Task: estimate the one-shot HSE06 on r2SCAN+rVV10 orbitals and geometries result for a t-Hf0.5Zr0.5O2 (101) slab in vacuum (P42/nmc, 6 cation layers) (indexed on a 3.6 × 3.6 × 5.2 Å cell, Hf and Zr in alternate planes, with 2 H2O taken up on each face, doped with 2 Gd for Hf and 1 O vacancy per 45 Å² cell, dopants in the middle layers) (remark: not checked against measurements).
Answer: E_sol (from bixbyite Gd2O3, releasing m-HfO2) -0.349 eV per Gd

Task: estimate the harmonic transition-state theory on rev-vdW-DF2 result for the reaction CH3CH2CH2CH3* → CH3CH2CH2CH2* + H* on Si/Ti-terminated C54-TiSi2(131) (axes a < b < c) (remark: this method missed its lab check on barriers; the barrier may be too low, as DFT didn't follow the whole path).
Answer: base-10 logarithm of the forward reaction rate constant in s⁻¹ at 200 °C 5.7, base-10 logarithm of the forward reaction rate constant in s⁻¹ at 300 °C 6.9, base-10 logarithm of the forward reaction rate constant in s⁻¹ at 400 °C 7.7, log10 of the reverse rate constant in s⁻¹ at 300 °C, per site at unit coverages 8.4 and log10 of the reaction probability per gas-surface collision at 300 °C -3.5

Task: estimate the r2SCAN+rVV10//rev-vdW-DF2 result for the reaction Hf(N(CH3)2)3(Cp)* → Hf(cyclo[CCHCHCHCH])(N(CH3)2)3* + H* on Si-terminated HfSi(210) (axes b < c < a) (remark: this method puts whole depositions too far uphill; an adsorbate's ring lies on the surface, and has nearly left its metal).
Answer: reaction energy relative to isolated adsorbed species, without coadsorbate interactions -1.21 eV

Task: estimate the HSE06 on r2SCAN geometries result for Cd-doped 3C-SiC (F-43m) with 6.25% of the Si sites substituted (3.0×10²¹ cm⁻³) (periodic array of neutral dopants, at the undoped r2SCAN lattice, no spin-orbit coupling) (remark: not checked against measurements; unreliable, as the coarse k-mesh may polarize the carriers falsely; its carriers are neither clearly free nor bound).
Answer: magnetic moment per impurity atom 2 μ_B, μ(Cd) 0.20 μ_B and spin moment on the atoms adjacent to Cd 0.72 μ_B

Task: estimate the B2GP-PLYP-D3(BJ)//ωB97X-D3(BJ) result for the EI channel yielding a rearranged dimethylacetamidinate ion Me-amd⁺ and neutral TiCl3 from gas-phase TiCl3(Me-amd), with 2 electrons outgoing (Me-amd: N,N'-dimethylacetamidinato) (remark: not checked against measurements).
Answer: Eth (thermochemical, 0 K) 12.02 eV

Q: What does r2SCAN with HSE06 band edges give for the Fe_Ge defect in rutile GeO2 (remark: such peaks were too low in GaN; this method missed its lab check on levels)?
A: The luminescence peak if a centre of charge +1 captures an electron radiatively is 2.42 eV.

Task: estimate the DFT (r2SCAN) result for an O atom (bonded to 3 Ga and 1 Zn; to 2 Ga and 1 Zn without the defect; 2.07 Å from the defect) at an O vacancy (charge +2; the missing O was bonded to 3 Ga; nearest metals Ga at 2.0 Å, Ga at 2.1 Å, Ga at 2.7 Å, Ga at 2.9 Å and Ga at 3.3 Å) in Ga-Zn-O in the amorphous phase (Ga:Zn at. ratio 5:1) (remark: such values missed their lab check; a learned potential made the glass; includes a lasting rearrangement of the glass).
Answer: ¹⁷O C_Q 5.01 MHz and ηQ 0.57

Q: What does DD-RSH-CAM give for the Ag_i defect in ordered GeSe0.75S0.25 (space group P-1) (an ordered alloy) (remark: a lower state may be missing; this method missed its lab check)?
A: The most positive thermodynamically stable charge state is 1 e and the lowest stable charge state q is -1 e.

Q: What does DD-PBE0 on HSE06 geometries give for a nearest-neighbor Mg_Si–N_C pair in 4H-SiC (4H polytype, charge +1, spin 1, on the hexagonal site of C and the quasi-cubic site of Si, about Cs symmetry, nucleus: N with 3 Si at 1.83 Å and 1 Mg at 2.04 Å, part of the defect, 3.48 Å from the atom with the most spin)?
A: The ¹⁴N isotropic hyperfine coupling constant is -0.36 MHz, the ¹⁴N dipolar HFCC A_dip (A∥ = A_iso + 2A_dip) is -0.14 MHz, the ¹⁴N nuclear quadrupole coupling constant is -2.19 MHz and the atomic spin population (Voronoi partitioning) is 0.006 electrons.

Task: estimate the DFT (r2SCAN) result for the Ir_Ba defect in tetragonal perovskite BaTiO3 (remark: the perfect host is probably unstable at 0 K).
Answer: QTAIM charge of the Ir atom with the defect in the -1 charge state 0.61 e

Task: estimate the DFT (r2SCAN) result for an O atom (bonded to 4 In; 3.68 Å from the defect) at an O vacancy holding one H (charge +1; as H on metal; the missing O was bonded to 2 In and 1 Zn; nearest metals Zn at 1.8 Å, In at 2.1 Å, In at 2.6 Å, In at 3.7 Å and Zn at 3.8 Å) in In-Zn-O in the amorphous phase (In:Zn at. ratio 2:1) (remark: not checked against measurements; a learned potential made the glass; includes a lasting rearrangement of the glass; without the cell's charged background, about 0.2 eV higher per unit of positive charge; with the core hole its sign may differ).
Answer: O 1s binding energy shift in the initial-state approximation, relative to the O mean in the pristine film 0.35 eV and O 1s binding energy shift in the initial-state approximation, relative to the same atom without the defect -0.05 eV

Q: What does hybrid DFT (HSE06) give for the Au_i defect in Dy2O3 (space group Ia-3) (with the pure elements as reservoirs) (remark: a lower state may be missing; the guest's 4f shell is frozen; not checked against measurements)?
A: The formation energy ΔEf with the Fermi level at the center of the bandgap is 4.68 eV, the favored charge state for the Fermi level at the gap center is 1 e, the defect formation energy ΔHD,q (q = +4, EF = EV) is -0.47 eV, the defect formation energy ΔHD,q (q = +3, EF = EV) is -0.38 eV, the defect formation energy ΔHD,q (q = +1, EF = EV) is 1.95 eV and the defect formation energy ΔHD,q (q = -1, EF = EV) is 8.72 eV.

Task: estimate the r2SCAN on r2SCAN+rVV10 geometries result for the reaction Al-O + HCl → Al-Cl + H-O of one molecule with one Al-O bond in glassy Al2SiO5 (at the bond with the lowest transition state found) (remark: barely checked against measurements; a learned potential made the glass; probably about 0.2 eV too low, to judge by coupled cluster on molecules; the search is unsure in glasses with a metal; the molecule may have easier ways to react).
Answer: energy barrier relative to the most stable pre-reaction complex at the bond 0.35 eV

Q: What does PBEsol ΔSCF on r2SCAN+rVV10 geometries give for a surface O atom (bonded to H and Ge, and to Mo of the adsorbate; donating an H bond to O; 0.1 Å below the adsorbate-free surface's top heavy atom) beside intact adsorbed MoO2Cl2 on Ge(100)-2×1 surface saturated with H–Ge–Ge–OH dimers, all oriented the same way within a row (coverage 0.78 per nm²) (remark: its lab check passed, but had no case like this)?
A: The O 1s binding energy (referenced to the vacuum level of the adsorbate-free surface, calibrated to one measured line) is 536.74 eV.

Task: estimate the hybrid DFT (HSE06) result for substitutional W_Si near the interface of SiO2 on a Si3N4 substrate (1.2 Å into the amorphous SiO2 from interface 2, at a site bonded to 1 N + 3 O) (remark: one site in one model; this method missed its lab check).
Answer: isotropic 183W hyperfine splitting constant of the atom bearing the most spin density, in the -1 charge state -28.5 MHz

Task: estimate the r2SCAN+rVV10 result for the reaction H* + H* → H2(g) (recombinative desorption) at two bonded surface atoms (Ga-H and P-H) on GaP(110) slab, otherwise clean (1.25 nm² cell).
Answer: μz(TS) − μz(initial surface) per cell with z pointing out of the surface -0.05 e Å and reaction-induced change in the cell's outward surface dipole, with any gaseous byproduct removed, relative to the surface before the step -0.06 e Å